Simulation summary

We ran LAK on r2SCAN geometries on a Ga atom (bonded to 4 O; 3.06 Å from the defect) at an O vacancy holding one H (charge -1; as H on metal; the missing O was bonded to 2 Ga and 2 Zn; nearest metals Zn at 1.3 Å, Zn at 1.6 Å, Ga at 2.3 Å, In at 2.8 Å and Ga at 3.2 Å) in a-InGaZnO4 (cooling rate 3 K/ps) (remark: such values missed their lab check; a learned potential made the glass; it may ionize in a larger cell; metals trap two of the electrons, and in HSE06 such forms are almost never as stable as charge +1; the sign means little, as η is near 1) and found that its ⁷¹Ga NMR quadrupolar coupling parameter C_Q is -6.5 MHz.